compound, symmetry, system, functional, calculated bandgap energy [eV]
NbV6Mo2, C2/m, "(100) surface, 9.1 Å film", HISS, 0.00
RhPt3(100) surface, "I4/mmm, no. 139", 5.8 Å film, HSE06 hybrid DFT, 0.00